## ZrCd2 (I4/mmm), +1.5% biaxial strain in the (001) plane
revTPSS results
D(E) averaged from about 0.2 eV below to about 0.2 eV above EF: 0.661 states/eV per atom
average Fermi velocity: 5.211 10⁵ m/s

## BrF3 (Cmc21), +3% uniaxial strain along [001], other dimensions held
r²SCAN+D3(BJ) results
remark: doubtful
mean nearest-neighbour distance: 1.833 angstrom
minimum first-shell coordination distance d_min of Br: 1.766 angstrom

## ordered LiInSnSb1.5As0.5 (Fmm2, #42)
r²SCAN results
D(E) averaged from about 0.2 eV below to about 0.2 eV above EF: 0.339 states/eV per atom

## H3Cu2O3Br (R-3m, #166)
SevenNet-l3i5 (machine-learned potential) results
elastic modulus C11: 84.54 GPa
elastic modulus C12: 47.72 GPa
elastic modulus C13: 55.37 GPa
elastic modulus C33: 86.16 GPa
elastic modulus C44: -16.38 GPa